* MoSn3Se8 (molybdenum tin selenide) (space group P-3m1, trigonal): r2SCAN+rVV10+SOC (remark: doubtful: it includes the strain energy of another functional's geometry) energy of formation -0.4 eV/atom
* Ir2B3C (space group Pmn21, orthorhombic): PET-OMat-S (machine-learned potential) energy of formation 0.1 eV/atom
* Hf3SnS8 (hafnium tin sulfide) (space group I-42m, tetragonal): DFT (PBEsol) energy of formation -1.2 eV/atom
* Ge3C2Si (space group P63/mmc, hexagonal): r2SCAN meta-GGA energy of formation 1.0 eV/atom
* ScGaSe2Te (space group R3m, rhombohedral): r2SCAN+rVV10 energy of formation -1.1 eV/atom
* Ti2NbMoC4 (titanium niobium molybdenum carbide) (space group P2/m, monoclinic): optB86b-vdW energy of formation -0.7 eV/atom
* HfNbN2 (hafnium niobium nitride) (space group R-3m, rhombohedral): PET-OMAD-S (machine-learned potential) energy of formation -1.6 eV/atom
* SnSi5C3Ge3 (space group Pm, monoclinic): DFT (PBEsol) energy of formation 0.3 eV/atom
* Li6NBi (space group P-6m2, hexagonal): DFT (PBEsol) energy of formation -0.2 eV/atom
* GeBi2Se2Te2, 2D sheet: DFT-LDA energy of formation -0.2 eV/atom
* CdMgSSe (space group R3m): PET-OMat-S (machine-learned potential) energy of formation -1.0 eV/atom
* NaCo3Ge2 (space group P6/mmm): DFT (PBE) energy of formation 0.0 eV/atom
* Mg3ZnTe4 (space group Pm-3m): DFT-LDA energy of formation -0.6 eV/atom
* Fe3Co2Pt intermetallic (space group Cmmm, orthorhombic): rSCAN (remark: doubtful: it includes the strain energy of another functional's geometry) energy of formation -0.2 eV/atom
* WAs (tungsten arsenide) (space group I41md, tetragonal): SCAN (remark: doubtful: it includes the strain energy of another functional's geometry) energy of formation 0.2 eV/atom
* ZnP3 (zinc phosphide) (space group R-3m, rhombohedral): PET-OMat-S (machine-learned potential) energy of formation 0.0 eV/atom